DFT results

Within r²SCAN+rVV10, C2H6 on the (001) face of fluorinated monoclinic HfO2 with 7.6 bridging F/nm² (coverage 0.95 × 10¹⁴ cm⁻², molecular state) (remark: one of several forms of this termination; the surface is metastable, as it has a lower form) is found to have a d_min(H_ads-Hf_surf) of 2.45 Å, a largest-magnitude change in C-H bond length on adsorption (signed) of 0.008 Å and a largest change in d(C–C) from the free to the adsorbed molecule of -0.002 Å.